Calculated properties

[DFT-PBE] gallium nitride (GaN), +2% (0001) biaxial strain, out-of-plane dimension fixed: mean distance to the nearest neighbour = 1.990 Å, shortest distance from Ga to its first shell of neighbours = 1.990 Å, longest distance from Ga to its first shell of neighbours = 1.998 Å
[DFT (LDA)] Rb4Cl3Br in Pmmm, on the lattice of Cs4Cl3Br: mean distance to the nearest neighbour = 3.431 Å, mean distance from the Rb site to its first shell of neighbours = 3.630 Å
[DFT-PBE] CrCoS2Br2, nanosheet, ε_biax = -1% in plane: mean distance to the nearest neighbour = 2.352 Å, height between the outermost atoms = 5.612 Å, shortest distance from S to its first shell of neighbours = 2.251 Å, longest distance from S to its first shell of neighbours = 2.357 Å
[DFT-PBEsol] magnesium hafnium titanium oxide (MgHfTiO5) in Amm2, ε = -3.6% along [001], all other strain components zero: mean distance to the nearest neighbour = 1.927 Å, shortest distance from Hf to its first shell of neighbours = 1.939 Å, longest distance from Hf to its first shell of neighbours = 2.189 Å
[DFT-PBEsol] Na2MgSn in P63/mmc, +3% biaxial strain in the (0001) plane, other dimensions held: mean distance to the nearest neighbour = 3.134 Å, shortest distance from Sn to its first shell of neighbours = 2.985 Å, longest distance from Sn to its first shell of neighbours = 2.985 Å
[DFT-PBE] tetragonal WSi2 in I4/mmm, -2.4% (001) biaxial strain, out-of-plane dimension fixed: mean distance to the nearest neighbour = 2.585 Å, shortest distance from Si to its first shell of neighbours = 2.585 Å, longest distance from Si to its first shell of neighbours = 2.626 Å
[DFT-PBEsol] indium sulfide (InS), nanosheet, ε_biax = +0.8% in plane: mean distance to the nearest neighbour = 2.521 Å, height between the outermost atoms = 5.121 Å, shortest distance from S to its first shell of neighbours = 2.521 Å, longest distance from S to its first shell of neighbours = 2.521 Å
[DFT-PBEsol] Ga3N2P in P3m1, -3% (0001) biaxial strain, out-of-plane dimension fixed: mean distance to the nearest neighbour = 2.007 Å, shortest distance from N to its first shell of neighbours = 1.923 Å, longest distance from N to its first shell of neighbours = 1.984 Å